Sc₂Se₂Te (No. 71) by DFT-HSE06 → incompressibility 46 GPa
L12 TiPd₃ (No. 221), Cd on the Pd site (Cd_Pd), site fraction 1/24 by DFT-r2SCAN → DOS within ~0.4 eV of EF 1.092 states/eV per atom
orthorhombic GdAlO₃, (100)-oriented surface, 5.3 Å thick film by EV93 → total magnetic moment per atom 1.40 μ_B/atom
Sn₂PO₄Cl (No. 40), As on the O site (As_O) (site 3 of 3), site fraction 1/24 by DFT-PBEsol → total magnetic moment per cell 1 μ_B, maximum local spin moment 0.261 μ_B
half-Heusler LuPtSb (F-43m), (110) surface, 13.7 Å film by DFT-PBEsol → surface energy γ 1.37 J m-2
L12 AgCu3 (Pm-3m) by DFT-PBEsol → spectral reflectance at 589 nm 65.67 %, refractive index at 589 nm 1.181, k (589 nm) 3.000, k (193 nm) 1.394
ZrPd2In (P4/mmm), (110) surface, 7.2 Å film by DFT-r2SCAN → DOS within ~0.2 eV of EF 0.668 states/eV per atom
Co4GaAl3 (Pmmm) by DFT-PBEsol → DOS within ~0.4 eV of EF 0.531 states/eV per atom
Sc₂Cu₂Zn (No. 127) by DFT-r2SCAN → cell parameter a 7.024 Å, unit cell dimension c 3.422 Å, density ρ 5.556 g/cc, mean nearest-neighbor separation 2.600 Å, minimum interatomic distance 2.479 Å
ordered CuAlSeTe₀.₅S₀.₅ (No. 1) by PBEsol+D3(BJ) (remark: doubtful: it includes the strain energy of another functional's geometry) → mixing energy relative to CuAlSeTe and CuAlSeS in the Cc structure 14.83 meV atom⁻¹
CsPbTlCl6 (P312), (11-20) surface, 10.8 Å film by DFT-PBEsol → surface energy γ 0.11 J m-2
ordered Mg₀.₅Zn₁.₅SiO₄ (No. 44), Li on the Mg site (Li_Mg), site fraction 1/4 by DFT-HSE06 → substitution energy 3.53 eV
ordered CaZn₀.₅Cd₀.₅As (No. 10) by DFT-PBEsol → E_f -0.72 eV per atom
TiSi₃O₈ (No. 47), neutral Si monovacancy (V_Si) (site 1 of 3), 36-atom supercell, elemental reference states by DFT-r2SCAN → defect formation energy 14.71 eV
Cu₂O (No. 63), (100)-oriented surface, 11.0 Å thick film by HSE12s → theoretical band gap 2.48 eV [experiment: bulk Cu2O (cuprite, Pn-3m): band gap 2.06 eV]
RbYTlInI₆ (No. 146) by PET-MAD-S 1.6 (machine-learned potential) → elastic modulus C44 4.17 GPa, max. Γ phonon freq. (computed cell) 145.6 cm-1, mixing energy relative to RbYIn₂I₆ and RbYTl₂I₆ in the R3 structure 0.811 meV atom⁻¹, Poisson's ratio νH in the Hill approximation 0.420, polycrystalline longitudinal elastic wave velocity vl 1.697 km/s, shear sound speed (polycrystalline) 0.631 km/s
CdZnS2, (110) film, about 10 Å thick ({21-30} on the underlying hexagonal axes), with Te for the outermost S by DFT-PBEsol → VBM depth below vacuum 5.50 eV
Mg₅Pt₂ (No. 2), neutral Mg monovacancy (V_Mg) (next to 8 Mg and 4 Pt), 28 atoms per supercell by DFT-r2SCAN → average outward relaxation of the first-neighbor shell around the defect -0.065 Å, displacement d_max of the most displaced host atom 0.209 Å
Y₈IrZn₂ (No. 12), (110)-oriented surface, 4.8 Å thick film by DFT-HSE06 (remark: doubtful: it includes the strain energy of another functional's geometry) → surface energy γ 0.97 J m-2
SrMgSn (No. 62), (010)-oriented surface, 9.7 Å thick film by DFT-PBEsol → theoretical min. direct gap 0.163 eV
Na₂GeSe₃ (No. 14), S on the Se site (S_Se) (site 2 of 3), site fraction 1/12 by r2SCAN+D3(BJ) (remark: doubtful: it includes the strain energy of another functional's geometry) → substitution energy -0.26 eV
TiBr₂ (No. 8) by PBEsol+DMFT → theoretical band gap 0.45 eV
Ba2SrAl2As4 (C2/m) by r2SCAN+D3(BJ) → me* 0.32 m0
Ni₂SiO₄ spinel, Re on the Si site (Re_Si), site fraction 1/8 by DFT-HSE06 (remark: doubtful) → total magnetic moment per cell 29 μ_B, maximum local spin moment 2.084 μ_B
SrPS₄ (No. 2), (110)-oriented surface, 10.8 Å thick film by DFT-r2SCAN → VBM depth below vacuum 6.28 eV
monoclinic YNbO₄, Pb on the Nb site (Pb_Nb), site fraction 1/4 by AK13 → total magnetic moment per cell 1 μ_B, maximum local spin moment 0.204 μ_B
ordered Fe₃Ge₀.₅Si₀.₅ (No. 123), Ru on the Fe site (Ru_Fe) (next to 8 Fe and 4 Ge), site fraction 1/24 by OFR2 → DOS within ~0.4 eV of EF 0.706 states/eV per atom, spin polarisation near the Fermi level -44.37 %, total magnetic moment per cell 50.14 μ_B, maximum local spin moment 2.237 μ_B
Zr₂Co₃Si₄ (No. 14), Ta on the Zr site (Ta_Zr), site fraction 1/8 by MACE-MPA-0 (machine-learned potential) → substitution energy 0.86 eV
NiTe (No. 160) by DFT-r2SCAN → DOS within ~0.4 eV of EF 0.520 states/eV per atom
Be3SeS2 (C2/m) by rev-vdW-DF2 → incompressibility 40 GPa
NbV₂S₆ (No. 162) by r2SCAN+D3(BJ) → total magnetic moment per atom 0.33 μ_B/atom
ordered In₀.₇₅Al₀.₂₅P₀.₅As₀.₅ (No. 38), N on the As site (N_As), site fraction 1/8 by DFT-r2SCAN → cell parameter a 4.111 Å, b lattice parameter 8.252 Å, unit cell dimension c 11.61 Å, mean distance between the dopant and its 4 nearest neighbours 2.185 Å, volume change per atom -3.885 %